First-principles data

Crystal, Symmetry, Method, Remark, Result
"P-3m1 Ta2C(0001) on P4/nmm NaMgAs(101), fit 4", -, r²SCAN+rVV10, this method failed a lab check: work of separation, work per unit area to separate the interface into two free surfaces 1.70 J m⁻²
Pm-3m NbIr3(100) on I-4m2 KGa3(112), -, r²SCAN+rVV10, -, minimum interfacial distance 2.47 Å; interfacial dipole shift 1.43 eV
"Fm-3m Pt(110) on P4/mmm MnPt(110), fit 3", -, r²SCAN+rVV10, -, work per unit area to separate the interface into two free surfaces 3.89 J m⁻²; minimum interfacial distance 2.36 Å; work function of Pt minus that of MnPt 0.870 eV
P4mm BaTiO3(110) on F-43m ZnSe(110), -, r²SCAN+rVV10 with HSE06 band edges, -, ΔEv (BaTiO3 relative to ZnSe) -2.60 eV; ΔEc (BaTiO3 relative to ZnSe) -1.65 eV
"Pca21 HfO2(100)/C2/c BiVO4(010) heterostructure, fit 2", -, r²SCAN+rVV10 with HSE06 band edges, -, ΔEv (HfO2 relative to BiVO4) -0.792 eV; ΔEc (HfO2 relative to BiVO4) 2.11 eV
monolayer MoTe2 stacked on monolayer GaS, -, HSE06 with r²SCAN's spin-orbit shift, -, calculated band gap of GaS 3.30 eV; calculated band gap of MoTe2 1.37 eV
TaN-terminated Ta2N(11−21) with a Sr(111) overlayer, -, r²SCAN+rVV10, -, reversible work per unit area to separate the interface into two free surfaces 1.75 J m⁻²; equilibrium wetting angle θeq 0 deg; interlayer distance at the interface 2.71 Å
I4/mmm NbPd3(001) on P-4m2 Si3Ge(110) [diamond structure (100)], -, r²SCAN+rVV10 with HSE06 band edges, this method failed a lab check: a barrier's change between two metals on one substrate, n-type Schottky barrier 0.511 eV; p-type Schottky barrier 0.314 eV
Fd-3m Ge(100)/P42/mnm MgH2(100) heterostructure, -, r²SCAN+rVV10 with HSE06 band edges, -, ΔEv (Ge relative to MgH2) 3.35 eV; ΔEc (Ge relative to MgH2) -0.856 eV
"P63/mmc MoTe2(0001) covered by I4/mmm MoSi2(110), fit 2", -, r²SCAN+rVV10, -, minimum interfacial distance 2.81 Å; interfacial dipole shift -0.0102 eV
R32 Ga7Te10(01-12) on Fddd Sc2S3(001), -, r²SCAN+rVV10, -, work per unit area to separate the interface into two free surfaces 0.547 J m⁻²; minimum interfacial distance 2.28 Å; interfacial dipole shift 0.382 eV
Cccm SrGa2Te4(010)/F-43m ZnTe(110) heterostructure, -, r²SCAN+rVV10 with HSE06 band edges, -, ΔEv (SrGa2Te4 relative to ZnTe) -0.00487 eV; ΔEc (SrGa2Te4 relative to ZnTe) -1.19 eV
P6/mmm ThNi2(10-11) on F-43m SiC(110), -, r²SCAN+rVV10 with HSE06 band edges, this method failed a lab check: a barrier's change between two metals on one substrate, n-type Schottky barrier 0.649 eV; p-type Schottky barrier 1.58 eV
Hf2TcIn, Fm-3m, r²SCAN, -, first-step mass gain due to Mg uptake 21.3 %
baddeleyite-type HfO2(111) with an Ir(001) overlayer, -, r²SCAN+rVV10, this method failed a lab check: a work of adhesion's change between two substrates, "reversible work per unit area to separate the interface into two free surfaces 1.60 J m⁻²; min(W_sep, 2γ_metal) 1.60 J m⁻²; equilibrium wetting angle θeq 123 deg"
PrPd2Si2 (1 1 2) surface, No. 139, r²SCAN, -, vacuum work function 4.05 eV